DFT results

Compound; Method; Remark; Result; measured
F-43m AlAs(110) on I-42d MgGeAs2(110); HSE06; not checked against measurements; "valence band offset ΔE_v (positive if lower in MgGeAs₂) -0.23 eV; conduction band offset ΔE_c (positive if lower in MgGeAs₂) 0.22 eV"; -
monoclinic Y₂SiO₅ (20-1)/hexagonal WSe₂ (0001); r2SCAN+rVV10 with HSE06 band edges; -; "valence band offset ΔE_v (positive if lower in WSe₂) -2.12 eV; conduction band offset ΔE_c (positive if lower in WSe₂) 3.02 eV"; -
tetragonal PbTiO₃ (100)/hexagonal WS₂ (0001); r2SCAN+rVV10 with HSE06 band edges; -; "valence band offset ΔE_v (positive if lower in WS₂) -0.46 eV; conduction band offset ΔE_c (positive if lower in WS₂) 0.90 eV"; -
Pnma MoO3(100) on P4/mmm Ca3BN3(100); r2SCAN+rVV10 with HSE06 band edges; -; "valence band offset ΔE_v (positive if lower in Ca₃BN₃) -3.19 eV; conduction band offset ΔE_c (positive if lower in Ca₃BN₃) -1.28 eV"; -
orthorhombic MoO₃ (100)/trigonal MgO₂H₂ (0001); r2SCAN+rVV10 with HSE06 band edges; -; "valence band offset ΔE_v (positive if lower in MgO₂H₂) -1.38 eV; conduction band offset ΔE_c (positive if lower in MgO₂H₂) -4.72 eV"; -
orthorhombic CaTiO₃ (010)/monoclinic BiO₂ (100); r2SCAN+rVV10 with HSE06 band edges; -; "valence band offset ΔE_v (positive if lower in BiO₂) 0.14 eV; conduction band offset ΔE_c (positive if lower in BiO₂) 1.76 eV"; -
tetragonal Ba₂CaWO₆ (001)/tetragonal Ba₂ZnN₂ (001); r2SCAN+rVV10 with HSE06 band edges; -; "valence band offset ΔE_v (positive if lower in Ba₂ZnN₂) -1.85 eV; conduction band offset ΔE_c (positive if lower in Ba₂ZnN₂) 1.21 eV"; -
cubic GaAs (110)/tetragonal AlInP₂ (112) [zincblende (110)], fit 2; r2SCAN+rVV10 with HSE06 band edges; not checked against measurements; "valence band offset ΔE_v (positive if lower in AlInP₂) 0.72 eV; conduction band offset ΔE_c (positive if lower in AlInP₂) -0.16 eV"; the interface of GaAs with In0.5Al0.5P: valence band offset 0.62 eV (GaAs's edge is the higher), conduction band offset 0.31 eV (In0.5Al0.5P's edge is the higher)
tetragonal SrO₂ (001)/tetragonal Ga₂AsP (001) [zincblende (100)]; r2SCAN+rVV10 with HSE06 band edges; -; "valence band offset ΔE_v (positive if lower in Ga₂AsP) -2.14 eV; conduction band offset ΔE_c (positive if lower in Ga₂AsP) 0.81 eV"; -
tetragonal InGaAs₂ (112) [zincblende (110)]/chalcopyrite CuAlTe₂ (110), fit 2; r2SCAN+rVV10 with dielectric-dependent hybrid r2SCAN band edges; not checked against measurements; "valence band offset ΔE_v (positive if lower in CuAlTe₂) 0.06 eV; conduction band offset ΔE_c (positive if lower in CuAlTe₂) -1.58 eV"; -
tetragonal InGaP₂ (100) [zincblende (110)]/tetragonal AlInP₂ (100) [zincblende (110)]; HSE06; not checked against measurements; "valence band offset ΔE_v (positive if lower in AlInP₂) 0.25 eV; conduction band offset ΔE_c (positive if lower in AlInP₂) -0.14 eV"; -
tetragonal Bi₂O₂Se (101)/monoclinic HgCdO₂ (010); r2SCAN+rVV10 with HSE06 band edges; -; valence band offset ΔE_v (positive if lower in HgCdO₂) 1.28 eV; -
trigonal ZrSe₂ (0001)/rhombohedral MoS₂ (0001); r2SCAN+rVV10 with HSE06 band edges; -; "valence band offset ΔE_v (positive if lower in MoS₂) 0.01 eV; conduction band offset ΔE_c (positive if lower in MoS₂) -0.56 eV"; -
orthorhombic PdSe₂ (001)/monoclinic Al₂O₃ (100); r2SCAN+rVV10 with HSE06 band edges; -; valence band offset ΔE_v (positive if lower in Al₂O₃) 2.78 eV; -
hexagonal CdSe (10-10)/tetragonal BaWO₄ (101); r2SCAN+rVV10 with HSE06 band edges; -; "valence band offset ΔE_v (positive if lower in BaWO₄) 2.19 eV; conduction band offset ΔE_c (positive if lower in BaWO₄) -2.57 eV"; -
pyrochlore Gd₂Sn₂O₇ (110)/cubic antiperovskite K₃OI (110); r2SCAN+rVV10 with HSE06 band edges; 4f levels left out; "valence band offset ΔE_v (positive if lower in K₃OI) -3.07 eV; conduction band offset ΔE_c (positive if lower in K₃OI) -0.87 eV"; -
orthorhombic CaSnO₃ (100)/orthorhombic CaBr₂ (010); r2SCAN+rVV10 with HSE06 band edges; -; "valence band offset ΔE_v (positive if lower in CaBr₂) -0.88 eV; conduction band offset ΔE_c (positive if lower in CaBr₂) -2.56 eV"; -
cubic Y₃Al₅O₁₂ (110)/cubic CdS (110); r2SCAN+rVV10 with HSE06 band edges; -; "valence band offset ΔE_v (positive if lower in CdS) -1.62 eV; conduction band offset ΔE_c (positive if lower in CdS) 2.52 eV"; -
monoclinic Ba₂ZnO₃ (001)/cubic GaAs (100); r2SCAN+rVV10 with HSE06 band edges; -; "valence band offset ΔE_v (positive if lower in GaAs) -2.55 eV; conduction band offset ΔE_c (positive if lower in GaAs) 0.61 eV"; -
P212121 BeO2H2(001) on F-43m BAs(110); r2SCAN+rVV10 with HSE06 band edges; -; "valence band offset ΔE_v (positive if lower in BAs) -4.82 eV; conduction band offset ΔE_c (positive if lower in BAs) 1.03 eV"; -
orthorhombic CaSnO₃ (100)/orthorhombic HfGeTe₄ (010); r2SCAN+rVV10 with HSE06 band edges; -; "valence band offset ΔE_v (positive if lower in HfGeTe₄) -3.51 eV; conduction band offset ΔE_c (positive if lower in HfGeTe₄) 0.04 eV"; -
F-43m GaSb(100) on Pbcn Rh2S3(100); r2SCAN+rVV10 with HSE06 band edges; -; "valence band offset ΔE_v (positive if lower in Rh₂S₃) 0.54 eV; conduction band offset ΔE_c (positive if lower in Rh₂S₃) 0.01 eV"; -
zircon-type NbBO₄ (100)/cubic perovskite KMgH₃ (110); r2SCAN+rVV10 with HSE06 band edges; -; "valence band offset ΔE_v (positive if lower in KMgH₃) -1.81 eV; conduction band offset ΔE_c (positive if lower in KMgH₃) -1.13 eV"; -
I-42d CuInS2(103) on I-42d AgAlS2(103); r2SCAN+rVV10; not checked against measurements; "valence band offset ΔE_v (positive if lower in AgAlS₂) 1.00 eV; conduction band offset ΔE_c (positive if lower in AgAlS₂) -1.17 eV"; -
scheelite HfGeO₄ (001)/cubic BAs (100); r2SCAN+rVV10 with HSE06 band edges; -; "valence band offset ΔE_v (positive if lower in BAs) -5.25 eV; conduction band offset ΔE_c (positive if lower in BAs) -0.76 eV"; -
hexagonal Na₃Sb (0001)/ilmenite-type CaSnO₃ (0001); r2SCAN+rVV10 with HSE06 band edges; -; "valence band offset ΔE_v (positive if lower in CaSnO₃) 3.88 eV; conduction band offset ΔE_c (positive if lower in CaSnO₃) -0.04 eV"; -
I4mm BaSrTi2O6(100) [perovskite (110)] on Pnma YScO3(100); r2SCAN+rVV10 with HSE06 band edges; -; "valence band offset ΔE_v (positive if lower in YScO₃) 0.23 eV; conduction band offset ΔE_c (positive if lower in YScO₃) -2.77 eV"; -
orthorhombic AlInN₂ (110) [wurtzite (10-10)]/orthorhombic Cs₂P₃ (111); r2SCAN+rVV10 with HSE06 band edges; -; "valence band offset ΔE_v (positive if lower in Cs₂P₃) -1.38 eV; conduction band offset ΔE_c (positive if lower in Cs₂P₃) -0.26 eV"; -
tetragonal BaTiO₃ (100)/tetragonal InGaAs₂ (100) [zincblende (110)]; r2SCAN+rVV10 with HSE06 band edges; -; "valence band offset ΔE_v (positive if lower in InGaAs₂) -2.55 eV; conduction band offset ΔE_c (positive if lower in InGaAs₂) 0.18 eV"; -
cubic NaF (100)/cubic ZrO₂ (111); r2SCAN+rVV10 with HSE06 band edges; -; "valence band offset ΔE_v (positive if lower in ZrO₂) -2.32 eV; conduction band offset ΔE_c (positive if lower in ZrO₂) 1.52 eV"; -
tetragonal ZnSiAs₂ (100)/cubic Si (100), fit 2; r2SCAN+rVV10 with HSE06 band edges; this method missed its lab check; "valence band offset ΔE_v (positive if lower in Si) 0.23 eV; conduction band offset ΔE_c (positive if lower in Si) 0.81 eV"; -
orthorhombic InOF (101)/half-Heusler TaRuSb (110); r2SCAN+rVV10 with HSE06 band edges; -; "valence band offset ΔE_v (positive if lower in TaRuSb) -2.99 eV; conduction band offset ΔE_c (positive if lower in TaRuSb) -1.10 eV"; -